| crystal | symmetry | case | method | remark | result | measured |
|---|---|---|---|---|---|---|
| Ba3Ga2O6 | I4/mmm, no. 139 | - | DFT-r2SCAN | - | compression modulus 107 GPa | - |
| CuGa2(SeO3)4 | P21/c, no. 14 | - | r2SCAN+U+rVV10 | - | 4-phonon to total scattering rate ratio τ_4ph⁻¹/τ_tot⁻¹ for heat-carrying modes (phonon BTE, r2SCAN+U, 300 K) 9.0 %; mean free path at which the normalized cumulative κ_ph reaches 0.5 at 300 K in r²SCAN+U BTE calculations 20.1 nm | - |
| Zn2VO4 | P4122, no. 91 | - | Meep, on r2SCAN+rVV10 with the gap of HSE06 | - | extinction ratio of the wire grid at 365 nm 3.1 dB; wire-grid transmission for the passed polarisation at 365 nm 84 % | - |
| LiSr4B3N6 | Im-3m | - | r2SCAN+rVV10 with the gap of HSE06, with independent particles | - | largest principal static electronic refractive index n(0) 1.98; single-oscillator energy E_0 8.3 eV | - |
| FeSi-type MnSi | - | double counting: fixed, kelvin: 600 | r2SCAN+DMFT at 600 K with a fixed double counting, paramagnetic | - | DMFT gap in the paramagnetic phase 0.0 eV | MnSi (P213): band gap 0 eV (a metal, no gap) |
| chalcopyrite ZnSiP2 | - | - | DFT-HSE06 | - | calculated bandgap 1.98 eV | band gap 2.2 eV (approximate value) |
| PtAg3 | Pm-3m, no. 221 | - | DFT-PBEsol | - | ρ(300 K) with SOC for 8 nm × 8 nm wire 15.4 micro-ohm cm | - |
| Nb2Rh5 | Cmmm, no. 65 | spin-orbit: if heavy | DFT-r2SCAN | - | ρ_el-ph (T = 300 K, lowest-resistivity direction) 14.25 micro-ohm cm; ρ_max/ρ_min over crystal directions 3.56; r2SCAN Ziman electron-phonon resistivity at 77 K, SOC-corrected where applicable 2.73 micro-ohm cm; d ln ρ_e-ph/dT at T = 300 K (r2SCAN, SOC-corrected where applicable) 0.369 % per K; Drude momentum relaxation time of electrons at 300 K in r2SCAN, with any spin-orbit coupling correction included 13.8 fs; Drude plasma frequency from r2SCAN, SOC-corrected where applicable 4.16 eV | - |
| Mn3Fe (012) surface | Pmmm, no. 47 | - | r2SCAN+rVV10 | - | surface energy γ 2.23 J/m² | - |
| Mg5NiPt6 (001) surface | Immm, no. 71 | - | DFT-r2SCAN | - | E_vac − E_F 4.17 eV | - |
| NaGaGe2O6 | C2/c, no. 15 | - | r2SCANh | without LO-TO splitting | top zone-centre optical mode 952 cm^-1 | - |
| Ba3SrMg2Si4O14 | Cm, no. 8 | - | DFT-r2SCAN | - | compression modulus 91 GPa | - |
| Ba3Sc2WO9 | P-3m1, no. 164 | - | r2SCANh | - | calculated bandgap 3.73 eV | - |
| Ho2SeS2 | Fddd, no. 70 | - | DFT-HSE06 | 4f moments left out | magnetic moment per atom 0.00 μB per atom | - |
| Sm6OsO12 | R-3, no. 148 | - | DFT-r2SCAN | - | volume 14.5 Å^3/atom | - |
| monoclinic MgWO4 (010) surface | - | - | r2SCAN+U | - | surface energy γ 0.67 J/m² | - |
| ScCrMn | Amm2, no. 38 | - | r2SCAN, from the Fermi surface | - | mean intraband plasma frequency 1.04 eV | - |
| Ca2ScSbO6 | P21/c | - | DFT-HSE06 | - | κ_L along the highest-κ_L direction (BTE, HSE06, 300 K) 7.09 W/mK | - |
| ullmannite-type PdSbTe | - | - | r2SCAN+rVV10, from the Fermi surface | - | mean intraband plasma frequency 3.76 eV | - |
| Sc4Ge3 | I-43d, no. 220 | - | DFT-HSE06 | - | κ-weighted median phonon MFP (HSE06, BTE, 300 K) 31.0 nm; relative weight of the four-phonon channel in the scattering of phonons that carry heat, from HSE06-based Boltzmann transport at 300 K 4.7 % | - |
| Y4AuTe3 | R-3m, no. 166 | temperature: 300 | r2SCAN+rVV10 | without scattering by electrons; metallic, and in good metals electrons carry most of the heat; the lattice part leaves out scattering by electrons, so may be too high | lattice thermal conductivity along the most conductive direction at 300 K (BTE, r2SCAN) 4.72 W/mK; isotopically pure average lattice thermal conductivity at 300 K (r2SCAN, BTE) 4.36 W/mK; lattice thermal conductivity along the a axis at 300 K from the Boltzmann transport equation with r2SCAN 4.15 W/mK; lattice contribution to the thermal conductivity along b at 300 K (Boltzmann transport, r2SCAN meta-GGA) 4.15 W/mK; lattice thermal conductivity along [001] at 300 K obtained by solving the BTE with r2SCAN force constants 4.72 W/mK | - |
| Gd2Os | I4/mmm, no. 139 | - | r2SCAN+rVV10 | - | magnetic moment per atom 0.00 μB per atom | - |
| HgBe2Te3 | Cc | - | DFT-HSE06 | - | volume 25.9 Å^3/atom | - |
| Hf3Zr9O4 | R32, no. 155 | - | DFT-r2SCAN | - | mass density 8.31 g/cc; ΔE vs. competing phases 2 meV per atom; cohesive energy E_c 6.62 eV/atom; total density of states (TDOS) at E_F 0.35 per eV per atom | - |
| Hf3O3N2 | Cmcm, no. 63 | - | DFT-r2SCAN | - | lattice thermal conductivity along the most conductive direction at 300 K (BTE, r2SCAN) 17.56 W/mK | - |
| TaNb2B6 | P6/mmm, no. 191 | - | G0W0 from r2SCAN | - | hot-electron lifetime at 2 eV (G0W0) 7.4 fs; mean free path for inelastic scattering of 2 eV electrons at the G0W0 level 5.5 nm; mean free path for inelastic scattering of 5 eV electrons at the G0W0 level 1.4 nm; hot-hole lifetime at 2 eV (G0W0) 12.6 fs; hole IMFP at 2 eV (G0W0) 10.4 nm | - |
| Ca(N3)2 | Fddd, no. 70 | - | Boltzmann equation in r2SCAN | - | off-diagonal fraction κ_OD/κ_L at 300 K (BTE, r2SCAN) 22.57 %; κ_L anisotropy (max/min) at 300 K from the r²SCAN phonon BTE 1.63; 300 K lattice thermal conductivity (LTC) in the lowest-κ direction from r2SCAN Boltzmann transport calculations 1.77 W/mK; mean relative spectral width of the phonon modes at 300 K from Boltzmann transport theory at the r²SCAN level 4.65 %; average lattice thermal conductivity at 300 K (r2SCAN) 2.46 W/mK | - |
| BaZn2O3 | Immm, no. 71 | - | DFT-HSE06 | - | volume 13.3 Å^3/atom | - |
| epsilon-FeSi | P213, no. 198 | - | time-dependent r2SCAN | - | TDDFT principal electron energy-loss peak position 23.9 eV | - |
| hcp Mg | P63/mmc | - | DFT-r2SCAN | - | λ_ep⟨(ħω)²⟩ in r²SCAN, including any correction for spin–orbit coupling 133 meV²; Allen–Dynes logarithmic average frequency 20.9 meV | - |
| SrGa12O19 | P63/mmc, no. 194 | - | DFT-HSE06 | - | calculated bandgap 4.02 eV | - |
| GaAlTe3 | Cc | - | r2SCAN+rVV10 | - | lattice thermal conductivity along the a axis at 300 K from the Boltzmann transport equation with r2SCAN 4.24 W/mK; lattice contribution to the thermal conductivity along b at 300 K (Boltzmann transport, r2SCAN meta-GGA) 3.21 W/mK; lattice thermal conductivity along [001] at 300 K obtained by solving the BTE with r2SCAN force constants 4.86 W/mK; phonon mean free path at 50% cumulative lattice thermal conductivity at 300 K (BTE, r2SCAN) 86.8 nm; isotopically pure average lattice thermal conductivity at 300 K (r2SCAN, BTE) 4.18 W/mK; fractional four-phonon contribution to the inverse lifetime of heat-carrying phonons at 300 K from Boltzmann transport theory at the r2SCAN level 9.9 % | - |